We ran GGA-PBE on orthorhombic GaAlSb₂ in Pmn2₁ and found that its theoretical bandgap is 0.46 eV.